{"compound": "P63/mmc Zn(10-10) on R-3c TeO3(01-12)", "method": "r2SCAN+rVV10 with HSE06 band edges", "remark": "this method failed a lab check: a barrier's change between two metals on one substrate", "φBn [eV]": -0.192, "φBp [eV]": 3.34}
{"compound": "Cd0.625Zn0.375Se–Zn0.6875Cd0.3125Se0.625Te0.375 heterointerface on a (001) InP substrate", "method": "HSE06 with spin–orbit coupling", "conduction band offset (second layer relative to the first layer) [eV]": 0.414, "valence band offset (first layer relative to the second layer) [eV]": -0.498, "calculated bandgap of the first layer [eV]": 1.62, "calculated bandgap of the second layer [eV]": 1.54}
{"compound": "Ge0.5625Si0.4375–Sn0.125Si0.875 heterointerface on a (001) Si0.5Ge0.5 substrate", "method": "HSE06 with spin–orbit coupling", "conduction band offset (second layer relative to the first layer) [eV]": -0.220, "valence band offset (first layer relative to the second layer) [eV]": 0.0975, "calculated bandgap of the first layer [eV]": 0.966, "calculated bandgap of the second layer [eV]": 0.844}
{"compound": "Sn-terminated 211 MAX-structured Ti2SnC(0001) with a Nb(110) overlayer", "method": "r2SCAN+rVV10", "interface separation energy [J/m^2]": 3.65, "adhesion work (no more than twice the surface energy of the metal) [J/m^2]": 3.65, "equilibrium contact angle [degrees]": 61.9, "equilibrium interface separation deq [angstrom]": 2.38}
{"compound": "P213 CoSi(100) on P4/nmm BaZrN2(001)", "method": "r2SCAN+rVV10", "remark": "this method failed a lab check: work of separation", "work of separation per unit area [J/m^2]": 2.08}
{"compound": "tetragonal InGaP2(112) [zincblende (110)]/hexagonal MoS2(0001) interface", "method": "r2SCAN+rVV10", "work of separation per unit area [J/m^2]": 0.271, "shortest nearest-neighbor distance across the interface [angstrom]": 3.28, "potential step due to the interface dipole [eV]": -0.0548}
{"compound": "ZrO2(001) (tetragonal zirconia type) with a Ru(0001) overlayer", "method": "r2SCAN+rVV10", "remark": "this method failed a lab check: a work of adhesion's change between two substrates", "interface separation energy [J/m^2]": 1.66, "adhesion work (no more than twice the surface energy of the metal) [J/m^2]": 1.66, "equilibrium contact angle [degrees]": 119}
{"compound": "I4/mmm Gd2BiO2(001) on I4/mmm Sr2ZnN2(001)", "method": "r2SCAN+rVV10", "shortest nearest-neighbor distance across the interface [angstrom]": 2.36, "potential step due to the interface dipole [eV]": 3.00}